Simulation summary

compound, system, functional, remark, "ΔBE (O 1s, same atom, with defect minus without) [eV]"
amorphous HfO2 layer between (001)-oriented Ti3AlC electrodes, O atom (bonded to 2 Hf at 1.91 to 1.99 Å with an angle of 122°; 2.2 Å from the defect's centre; 2.3 Å into the amorphous HfO2 from the electrode's outer plane) at a Ti vacancy (in the electrode's outer plane) in a stack, r2SCAN ΔSCF, atoms' shifts narrowly missed their lab check; one small model of the interface; the stack's own moments are left out, -0.41